ordered Hg0.5Zn0.5Te (space group I-42d) by DD-RSH-CAM with spin-orbit coupling -> calculated Eg^dir − Eg (DD-RSH-CAM) 0.00 eV
Be2Si5O12 (space group C2) by r2SCAN -> mean atomic volume 11.4 Å³ per atom
Nb2Ta3O11ClF (space group P1) by r²SCAN+D4 -> calculated density 5.76 g/cm3, energy relative to the most stable decomposition products 76 meV per atom, electronic DOS g(EF) 0.20 per eV per atom
PbHfO3 (space group P21/c) by r2SCAN -> calculated density 9.48 g/cm3, energy relative to the most stable decomposition products 48 meV per atom, cohesive energy 6.27 eV atom⁻¹
alpha-zinc orthovanadate by r2SCAN -> shear modulus μ 52 GPa, Young's modulus of elasticity 138 GPa
Hf3ScMnN5 (space group R3m) by r2SCAN (remark: the magnetic order is undecided) -> total magnetic moment per atom 0.00 Bohr magnetons per atom
SnPt2O6 (space group P-31m) by r²SCAN+rVV10 -> barrier height for layer gliding 4.21 meV Å⁻², barrier height for layer gliding (at the higher-barrier gap where there are two) 4.21 meV Å⁻²
PtCuBe4 (space group F-43m), interstitial H by r2SCAN (remark: in a cell of 24 atoms) -> Eb of one added H atom -0.82 eV, excess volume of the cell with one added H atom over the pristine cell 3.0 Å3
1T-niobium diselenide (space group P-3m1) by rev-vdW-DF2 -> ⟨γ⟩_Wulff 0.35 J/m2, dominant facet family's share of the equilibrium crystal shape (ECS) area 42 %, ECS flatness 2.15, elongation ratio of the Wulff shape 1, Wulff crystal sphericity 0.84, formation energy ΔEf for a 5 nm crystallite -0.778 eV atom⁻¹
InCrNbO7 (space group P-1) by r²SCAN+rVV10 -> calculated density 3.92 g/cm3, energy relative to the most stable decomposition products 58 meV per atom, cohesive energy 5.47 eV atom⁻¹
InNb8Na (space group P4/nmm) by r²SCAN+rVV10, for its lowest face -> surface formation energy per unit area 0.33 J/m2, electron work function 3.07 eV
Mg2Ti3Fe2 (space group I4/mmm) by r2SCAN -> calculated density 4.33 g/cm3, energy relative to the most stable decomposition products 74 meV per atom, cohesive energy 3.89 eV atom⁻¹, electronic DOS g(EF) 0.60 per eV per atom
Ga3KO5 (space group P2_12_12_1) by r2SCAN -> B0 91 GPa
Ba3O2(O2) (space group Cmcm) by r2SCAN -> mean atomic volume 19.4 Å³ per atom
Hf8N (space group P2/m), face: (0 0 1) by r2SCAN -> ⟨γ⟩_Wulff 2.05 J/m2, dominant facet family's share of the equilibrium crystal shape (ECS) area 17 %, ECS flatness 1.04, elongation ratio of the Wulff shape 1.03, Wulff crystal sphericity 0.95, formation energy ΔEf for a 5 nm crystallite -0.136 eV atom⁻¹
Au2CuLa4As8 (space group P1) by r2SCAN -> mean atomic volume 23.5 Å³ per atom